DFT results

Within PET-OMat-S (machine-learned potential), Ga7AlAs8 (space group P-4m2) (remark: without LO-TO splitting) is found to have a maximum zone-center phonon frequency (no LO-TO splitting) of 368 cm⁻¹.

Within r²SCAN, an ultrathin sheet of GaSe (remark: without LO-TO splitting) is found to have a maximum zone-center phonon frequency (no LO-TO splitting) of 315 cm⁻¹.

Within MACE-MPA-0 (machine-learned potential), IrCoNiSi6 (space group I4mm) (remark: without LO-TO splitting) is found to have a maximum zone-center phonon frequency (no LO-TO splitting) of 359 cm⁻¹.

Within PET-OMat-S (machine-learned potential), B2 CoAl (space group Pm-3m) (remark: without LO-TO splitting) is found to have a maximum zone-center phonon frequency (no LO-TO splitting) of 326 cm⁻¹.